compound; symmetry; system; functional; remark; result
Sb2SeTe2; R-3m; sheet, 3 layers; DFT (LDA); -; cleavage energy 0.42 J m⁻²
TaAl3 (tantalum trialuminide); Cmmm, No. 65; hafnium at the tantalum position (Hf_Ta), site fraction 1/9; DFT (PBEsol); -; mean density of states in a window of roughly ±0.4 eV centred on EF 0.484 states/eV per atom
(100)-oriented K4OI2 surface; I4/mmm, No. 139; 8.0 Å slab; PBE+D3(BJ); -; EA 1.42 eV
TaC (tantalum monocarbide); -; (11-20) surface slab, thickness ≈ 11 Å, Ge substituted for the outermost C; DFT (PBEsol); -; work function 4.83 eV
(11-20)-oriented tr6-calcium disilicide surface; -; 9.7 Å slab; PBE+D3; -; work function 3.85 eV
AgCuNiSn; F-43m; (110) surface, 6.7 Å film; DFT (PBE); -; work function 4.56 eV
(11-20)-oriented Sc2OSSe surface; P63mc, No. 186; 7.1 Å slab; DFT (LDA); -; IP 5.17 eV
PdNiGe2; Pmn21, No. 31; -; DFT (PBE); -; mean density of states in a window of roughly ±0.2 eV centred on EF 0.309 states/eV per atom
WSnSe4; Imma, No. 74; -; LAK; doubtful: it includes the strain energy of another functional's geometry; ΔHf -0.23 eV per atom
ordered W0.5Mo0.5O3; P4mm, No. 99; tantalum at the tungsten position (Ta_W), site fraction 1/4; DFT (r2SCAN); doubtful: the cell's symmetry or starting geometry may have kept it from a lower structure; substitutional energy -0.68 eV
ordered Ta0.375Nb0.625N; Pm, No. 6; neutral nitrogen vacancy (V_N) (site 3 of 4), periodic cell with 32 atoms; DFT (PBEsol); -; "average outward displacement of the defect's nearest neighbors -0.005 Å; maximum host-atom displacement Δr_max 0.043 Å"
MoSTe; P-3m1, No. 164; neutral molybdenum vacancy (V_Mo) (next to 6 S), periodic cell with 36 atoms; DFT (LDA); -; computed HOMO-LUMO energy gap ΔEHL 0.000 eV
(010)-oriented HfPtSi2 surface; Pmn21, No. 31; 11.5 Å slab; revPBE; -; work function 3.50 eV
(010)-oriented ordered Sn0.5Ge0.5O2 surface; P21/c, No. 14; 9.4 Å slab; DFT (PBEsol); -; IP 7.99 eV
(100)-oriented Ag2HgSiTe4 surface; I-42m, No. 121; 12.6 Å slab; DFT (r2SCAN); -; computed band gap 1.06 eV
Li3TlTe3; Pm-3m, No. 221; -; revPBE; -; incompressibility 23 GPa
(110)-oriented NiCuAl2 surface; P4/mmm, No. 123; 8.3 Å slab; DFT (PBEsol); -; mean density of states in a window of roughly ±0.2 eV centred on EF 0.380 states/eV per atom
SrCo2P2; I4/mmm, No. 139; -; rSCAN; -; "mean density of states in a window of roughly ±0.4 eV centred on EF 0.553 states/eV per atom; spin polarisation in the vicinity of the Fermi level 29.96 %; maximum site-projected spin moment 0.476 Bohr magnetons"
Y2TaNbO8; P1; -; SevenNet-0 (machine-learned potential); -; "Voigt–Reuss–Hill shear modulus 67.44 GPa; VRH-averaged elastic modulus E 176.1 GPa; Γ-point frequency of the computational cell's topmost phonon branch 747.2 1/cm; mixing energy relative to YNbO4 and YTaO4 in the P21 structure 0.613 meV atom⁻¹"
rutile GeO2; P42/mnm; (001) surface, 8.7 Å film; PBE+D3(BJ); -; EA 6.58 eV
HfVSe4; C2/m, No. 12; -; DFT (PBEsol); doubtful: it includes the strain energy of another functional's geometry; ΔHf -0.96 eV per atom
Li6MgCl8 Suzuki phase; -; neutral chlorine vacancy (V_Cl) (6-fold site), pure-element reservoirs, 30-atom supercell; PBE+D3; doubtful: it includes the strain energy of another functional's geometry; E_f 4.84 eV
(100)-oriented NiPtGeSi surface; Pmn21, No. 31; 5.3 Å slab; DFT (r2SCAN); -; mean density of states in a window of roughly ±0.2 eV centred on EF 0.476 states/eV per atom
InSb3Te6; Cm, No. 8; 2D slab, 1 monolayer; DFT (PBE); doubtful; IP 4.83 eV